Computed values

With r2SCAN+rVV10, we obtain for Pd2AuBi4 (R-3m) (remark: metallic, and in good metals electrons carry most of the heat) a ratio of bulk modulus to shear modulus of 4.93, a vl of 3.09 km/s, a sound velocity vT (shear mode) of 1.23 km/s, a vm of 1.40 km/s, a Debye temperature of 143 K and a theoretical minimum κL of 0.36 W/(m·K).
Calculations on orthorhombic Mg3FeRh4 (Pmmm) with r²SCAN (remark: metallic, and in good metals electrons carry most of the heat) yield a ratio of bulk modulus to shear modulus of 1.88, a vl of 5.59 km/s, a sound velocity vT (shear mode) of 3.12 km/s, a vm of 3.47 km/s, a Debye temperature of 425 K and a theoretical minimum κL of 1.1 W/(m·K).
With r²SCAN, we obtain for monoclinic PdPt2F9 (C2) a ratio of bulk modulus to shear modulus of 2.14, a vl of 2.43 km/s, a sound velocity vT (shear mode) of 1.30 km/s, a vm of 1.46 km/s, a Debye temperature of 181 K and a theoretical minimum κL of 0.49 W/(m·K).
Calculations on tetragonal Ti2IrPd (P4/mmm) with r²SCAN (remark: metallic, and in good metals electrons carry most of the heat) yield a ratio of bulk modulus to shear modulus of 2.54, a vl of 5.28 km/s, a sound velocity vT (shear mode) of 2.69 km/s, a vm of 3.01 km/s, a Debye temperature of 362 K and a theoretical minimum κL of 0.97 W/(m·K).
With r²SCAN, we obtain for tetragonal FeIrPd (P4/nmm) (remark: metallic, and in good metals electrons carry most of the heat) a ratio of bulk modulus to shear modulus of 2.30, a vl of 4.96 km/s, a sound velocity vT (shear mode) of 2.60 km/s, a vm of 2.91 km/s, a Debye temperature of 361 K and a theoretical minimum κL of 0.98 W/(m·K).
Calculations on Sr2YHfO6 (P21/c) with r²SCAN (remark: metallic, and in good metals electrons carry most of the heat) yield a ratio of bulk modulus to shear modulus of 2.16, a vl of 5.85 km/s, a sound velocity vT (shear mode) of 3.13 km/s, a vm of 3.49 km/s, a Debye temperature of 425 K and a theoretical minimum κL of 1.1 W/(m·K).
With r²SCAN, we obtain for Sr4Rh2HfO9 (P321) a ratio of bulk modulus to shear modulus of 2.11, a vl of 5.26 km/s, a sound velocity vT (shear mode) of 2.83 km/s, a vm of 3.16 km/s, a Debye temperature of 392 K and a theoretical minimum κL of 1.1 W/(m·K).
Calculations on tetragonal Rh2PtGa (P4/mmm) with r²SCAN (remark: metallic, and in good metals electrons carry most of the heat) yield a ratio of bulk modulus to shear modulus of 2.81, a vl of 5.06 km/s, a sound velocity vT (shear mode) of 2.49 km/s, a vm of 2.79 km/s, a Debye temperature of 343 K and a theoretical minimum κL of 0.95 W/(m·K).
Calculations on orthorhombic C5H7N3 (P212121) with r2SCAN+rVV10 yield a ratio of bulk modulus to shear modulus of 2.07, a vl of 4.46 km/s, a sound velocity vT (shear mode) of 2.41 km/s, a vm of 2.69 km/s, a Debye temperature of 398 K and a theoretical minimum κL of 1.3 W/(m·K).
Calculations on monoclinic BaTa2S6 (C2/m) with r2SCAN+rVV10 yield a ratio of bulk modulus to shear modulus of 2.41, a vl of 3.71 km/s, a sound velocity vT (shear mode) of 1.91 km/s, a vm of 2.14 km/s, a Debye temperature of 214 K and a theoretical minimum κL of 0.47 W/(m·K).
With r²SCAN, we obtain for tetragonal Na2CaV4O12 (P4/nbm) a ratio of bulk modulus to shear modulus of 1.64, a vl of 5.44 km/s, a sound velocity vT (shear mode) of 3.15 km/s, a vm of 3.50 km/s, a Debye temperature of 433 K and a theoretical minimum κL of 1.1 W/(m·K).
Calculations on monoclinic PtTiS4 (C2/m) with r2SCAN+rVV10 yield a ratio of bulk modulus to shear modulus of 1.64, a vl of 3.67 km/s, a sound velocity vT (shear mode) of 2.13 km/s, a vm of 2.36 km/s, a Debye temperature of 261 K and a theoretical minimum κL of 0.61 W/(m·K).
With r²SCAN, we obtain for orthorhombic TbCoSi (Pnma) (remark: metallic, and in good metals electrons carry most of the heat) a ratio of bulk modulus to shear modulus of 1.47, a vl of 4.68 km/s, a sound velocity vT (shear mode) of 2.80 km/s, a vm of 3.09 km/s, a Debye temperature of 361 K and a theoretical minimum κL of 0.88 W/(m·K).
With r²SCAN, we obtain for Y6Pt2Se3S (C2/m) (remark: metallic, and in good metals electrons carry most of the heat) a ratio of bulk modulus to shear modulus of 2.04, a vl of 4.26 km/s, a sound velocity vT (shear mode) of 2.32 km/s, a vm of 2.59 km/s, a Debye temperature of 266 K and a theoretical minimum κL of 0.59 W/(m·K).
With r²SCAN, we obtain for orthorhombic Ca3AlAs3 (Pnma) a ratio of bulk modulus to shear modulus of 1.53, a vl of 5.11 km/s, a sound velocity vT (shear mode) of 3.03 km/s, a vm of 3.35 km/s, a Debye temperature of 343 K and a theoretical minimum κL of 0.73 W/(m·K).
Calculations on orthorhombic ZrSnSe2S2 (Pmn21) with r2SCAN+rVV10 yield a ratio of bulk modulus to shear modulus of 1.73, a vl of 3.47 km/s, a sound velocity vT (shear mode) of 1.98 km/s, a vm of 2.20 km/s, a Debye temperature of 224 K and a theoretical minimum κL of 0.48 W/(m·K).
With r²SCAN, we obtain for orthorhombic Ta2NbIr3 (Imma) (remark: metallic, and in good metals electrons carry most of the heat) a ratio of bulk modulus to shear modulus of 2.71, a vl of 4.81 km/s, a sound velocity vT (shear mode) of 2.39 km/s, a vm of 2.68 km/s, a Debye temperature of 317 K and a theoretical minimum κL of 0.84 W/(m·K).
Calculations on ZnF3 (Pm-3m) with r²SCAN (remark: metallic, and in good metals electrons carry most of the heat) yield a ratio of bulk modulus to shear modulus of 2.35, a vl of 6.30 km/s, a sound velocity vT (shear mode) of 3.28 km/s, a vm of 3.67 km/s, a Debye temperature of 457 K and a theoretical minimum κL of 1.3 W/(m·K).
Calculations on orthorhombic HoOsB4 (Pbam) with r²SCAN (remark: metallic, and in good metals electrons carry most of the heat) yield a ratio of bulk modulus to shear modulus of 1.27, a vl of 6.84 km/s, a sound velocity vT (shear mode) of 4.24 km/s, a vm of 4.68 km/s, a Debye temperature of 644 K and a theoretical minimum κL of 1.8 W/(m·K).
With r²SCAN, we obtain for Sc4PSe3 (Cmmm) (remark: metallic, and in good metals electrons carry most of the heat) a ratio of bulk modulus to shear modulus of 1.62, a vl of 5.91 km/s, a sound velocity vT (shear mode) of 3.44 km/s, a vm of 3.81 km/s, a Debye temperature of 418 K and a theoretical minimum κL of 0.96 W/(m·K).
With r²SCAN, we obtain for tetragonal Ca2Cu3AgGe4 (P-4m2) (remark: metallic, and in good metals electrons carry most of the heat) a ratio of bulk modulus to shear modulus of 2.87, a vl of 4.45 km/s, a sound velocity vT (shear mode) of 2.17 km/s, a vm of 2.44 km/s, a Debye temperature of 277 K and a theoretical minimum κL of 0.71 W/(m·K).
With r2SCAN+rVV10, we obtain for triclinic C9H10HoN3O9 (P-1) a ratio of bulk modulus to shear modulus of 2.39, a vl of 4.24 km/s, a sound velocity vT (shear mode) of 2.20 km/s, a vm of 2.46 km/s, a Debye temperature of 343 K and a theoretical minimum κL of 1.1 W/(m·K).
With r2SCAN+rVV10, we obtain for monoclinic Zn(HSeO3)2·2H2O (P21/c) a ratio of bulk modulus to shear modulus of 1.58, a vl of 3.76 km/s, a sound velocity vT (shear mode) of 2.20 km/s, a vm of 2.44 km/s, a Debye temperature of 336 K and a theoretical minimum κL of 0.97 W/(m·K).
Calculations on CrNi9Zn2 (P4/mmm) with r²SCAN (remark: metallic, and in good metals electrons carry most of the heat) yield a ratio of bulk modulus to shear modulus of 2.07, a vl of 5.97 km/s, a sound velocity vT (shear mode) of 3.24 km/s, a vm of 3.61 km/s, a Debye temperature of 484 K and a theoretical minimum κL of 1.4 W/(m·K).